DFT results

hexagonal GeSb2Te4 in R-3m, (10-11) surface, 7.5 Å film
functional: GGA-PBE
remark: doubtful
density of states within about 0.2 eV of the Fermi level: 0.615 states/eV per atom

rhombohedral K₄NaCuSb₂ in R3̄m
functional: GGA-PBEsol
mean electron mass: 0.17 electron masses